First-principles data

Crystal  Symmetry  Case  Method  Calculated band gap E<sub>g</sub> [eV]  measured
(100)-oriented SrScHfPt<sub>2</sub> surface  I-4m2, tetragonal  thickness t = 4.5 Å  r²SCAN+SOC  0.00  -
BaMg<sub>2</sub>O<sub>3</sub>  Immm, orthorhombic  -  HISS  5.42  -
PtAuB<sub>2</sub>  F222, orthorhombic  -  DFT (r2SCAN)  0.00  -
(100)-oriented Na<sub>3</sub>BrI<sub>2</sub> surface  Immm, orthorhombic  thickness t = 11.0 Å  DFT-PBEsol  3.27  -
(001)-oriented ScFe<sub>4</sub>As<sub>2</sub> surface  P4<sub>2</sub>/mnm, tetragonal  thickness t = 9.3 Å  hybrid DFT (HSE06)  0.00  -
(001)-oriented MgLa<sub>3</sub>Al surface  Cmcm, orthorhombic  thickness t = 10.9 Å  TM  0.00  -
(110)-oriented Ta<sub>2</sub>MnFe surface  P4/mmm, tetragonal  thickness t = 8.6 Å  DFT-PBEsol  0.00  -
Cd7HgO8  Cmmm  -  HSE06+D3(BJ)  0.18  -
B-V<sub>2</sub>O<sub>5</sub>  C2/c, monoclinic  -  DD-r²SCANH  2.37  V2O5 (Pmmn): band gap 2.3 eV
SrPbSn<sub>2</sub>O<sub>6</sub>  I-42m, tetragonal  -  hybrid DFT (HSE06)  2.92  -
CrTi2Te4  -  (110) film, about 7 Å thick (on the ordered crystal's own axes), with Se for the outermost Te  PBEsol+DMFT  0.00  -
(100)-oriented YScIn<sub>2</sub>N<sub>4</sub> surface  I-4m2, tetragonal  thickness t = 11.8 Å  N12-SX  1.76  -
BaZn<sub>2</sub>SiGeO<sub>7</sub>  P2<sub>1</sub>/m, monoclinic  -  hybrid DFT (HSE06)  4.86  -
LaCrCl6  Fm-3m  -  RS-DDH  4.23  -
KLi2AsBr6  R-3  (10-10) slab, 7.7-Å-thick slab  DFT (r2SCAN)  1.61  -
Ge3Te4  R-3m  sheet, 2 layers  DFT (r2SCAN)  0.00  -